DFT results

Compound & System & Functional & Minimum P–Ir separation [Å] & Bader charge on the phosphorus solute [e] & Grain boundary expansion relative to the clean boundary, measured along the boundary normal [Å] \\
\hline
phosphorus at a Σ3 (112)[1-10] symmetrical tilt grain boundary in face-centered cubic iridium & interstitial, 2.76 solute atoms per nm² & r²SCAN & 2.22 & 0.35 & 0.27 \\